Computed values

Ba4PtO6 (R-3c) was studied in DFT-r2SCAN, where its formation energy equals -2.4 eV per atom. Within r²SCAN+rVV10, ScAsO4 (P21/c) is found to have a shear modulus of 122 GPa and a Young's modulus of 306 GPa. Within r²SCAN+U, Y18HfMo5O36 (P-3) is found to have a volume of 14 Å³ per atom. Bi10MnTe7 (P3m1) was studied in r²SCAN+rVV10, where its density equals 8.28 g/cm³, its energy above competing phases equals 17 meV/atom, its cohesive energy equals 2.78 eV/atom and its states at Fermi level equals 0.03 per eV per atom. Within DFT-r2SCAN, a neutral vacant Cu site (Va_Cu) in Pa2CuAu3 (Pmm2) (Cu-rich) is found to have a formation energy of 0.6 eV. The (101) surface of HfCuSi (Pnma) was studied in DFT-r2SCAN, where its surface energy equals 2.1 J/m². Within RPBE, Tm3AsSe2 (Immm) is found to have an adsorption energy of C by RPBE of 4.14 eV. Ca4SiTe2 (I-42d) was studied in r²SCAN+rVV10, where its theoretical band gap equals 1.3 eV.